Computed values

alpha-Al2O3, (V(Al) + Si(Al)) complex, charge +1, spin 3/2, about C3 symmetry, nucleus: Al with 6 O at 1.85 to 1.96 Å, 4.0 Å from the atom with the most spin, mean of 3 alike | DD-PBE0 on HSE06 geometries (remark: the ground state is unsure; the isotropic part lacks core polarization) | isotropic hyperfine parameter a for ²⁷Al: 1.62 MHz | ²⁷Al dipolar hyperfine coupling b (A_∥ = a_iso + 2b): 0.62 MHz